Computed values

tetragonal Al3 Au5 (P4/mmm) by DFT (r2SCAN) => width of the hyperbolic frequency range 0.00 eV, average interband contribution to Im(ε) in the 800–2500 nm range 38
Pd (R-3m) by DFT (r2SCAN) => width of the hyperbolic frequency range 0.00 eV, average interband contribution to Im(ε) in the 800–2500 nm range 47
trigonal K1 S8 Ti6 (P-3) by DFT (r2SCAN) => width of the hyperbolic frequency range 0.00 eV, average interband contribution to Im(ε) in the 800–2500 nm range 27
Sc4Rh2PdIn (R-3m) by DFT (r2SCAN) => width of the hyperbolic frequency range 0.00 eV, average interband contribution to Im(ε) in the 800–2500 nm range 28